Simulation summary

* gaseous SnCl3(NHMe), name: trichloro(methylamido)tin: ωB97M-V without VV10//ωB97X-D3(BJ) (remark: not checked against measurements) isotropic static electronic polarizability 14.9 Å³
* gaseous GeCl2(OEt), name: dichloro(ethoxo)germanium: ωB97M-V without VV10//ωB97X-D3(BJ) (remark: not checked against measurements) isotropic static electronic polarizability 13.5 Å³
* gaseous WHCl3, name: trichlorohydridotungsten: ωB97M-V without VV10//ωB97X-D3(BJ) (remark: not checked against measurements) isotropic static electronic polarizability 12.7 Å³
* gaseous PH2Me, name: methylphosphine: ωB97M-V without VV10//ωB97X-D3(BJ) (remark: not checked against measurements) isotropic static electronic polarizability 6.34 Å³
* gaseous TiMeF2, name: difluoro(methyl)titanium: ωB97M-V without VV10//ωB97X-D3(BJ) (remark: not checked against measurements) isotropic static electronic polarizability 7.22 Å³
* gaseous AlF3(OMe2), name: (dimethyl ether)trifluoroaluminium: ωB97M-V without VV10//ωB97X-D3(BJ) (remark: not checked against measurements) isotropic static electronic polarizability 7.68 Å³
* gaseous GeHBr, name: bromogermylene: ωB97M-V without VV10//ωB97X-D3(BJ) (remark: not checked against measurements) isotropic static electronic polarizability 8.48 Å³
* gaseous HfCl2(OH)2, name: dichlorodihydroxohafnium: ωB97M-V without VV10//ωB97X-D3(BJ) (remark: not checked against measurements) isotropic static electronic polarizability 11.0 Å³